Na6PbO5 [I4mm]
functional: PBEsol+D3(BJ)
calculated band gap E_g: 1.04 eV

Sb4Se3Te3 [Pm, no. 6], 2D form, number of layers: 2
functional: PBE+D3(BJ)
average nearest-neighbor distance ⟨d_NN⟩: 2.878 angstrom
thickness d from the bottommost to the topmost atom: 17.08 angstrom
average spacing between adjacent layers: 9.741 angstrom

In2NP, (100) thin film, thickness ≈ 8 Å, indices referred to the ordered cell
functional: PBEsol
conduction band minimum below the vacuum level: 4.44 eV

TlCsP2S6 [Imm2, no. 44], (100)-oriented surface, 14.2 Å thick film
functional: PBEsol
average nearest-neighbor distance ⟨d_NN⟩: 2.288 angstrom
film thickness measured between the outermost atomic centers: 13.65 angstrom
minimum atomic pair distance r_min: 1.966 angstrom